amorphous form of InGaZnO4, Ga atom (with a share of the trapped electrons; neighbours O at 1.85, 1.88 and 1.89 Å; nearest metal Zn at 2.48 Å; 1.71 Å from the defect) at an O vacancy (charge 0; the missing O was bonded to 1 Ga and 2 Zn; nearest metals Zn at 1.6 Å, Ga at 1.7 Å, Zn at 1.8 Å, Zn at 2.7 Å and Zn at 3.3 Å) by r²SCAN (remark: a learned potential made the glass) => excess s-electron population in the atomic sphere over that of the same atom in the absence of the defect 0.07